According to r2SCAN+rVV10, C10H22O2Sn (P-1) has a C11 of 25.6 GPa, a C12 of 2.4 GPa, a C13 of 5.8 GPa, a C22 of 15.0 GPa, a C23 of 7.4 GPa and a C33 of 21.5 GPa.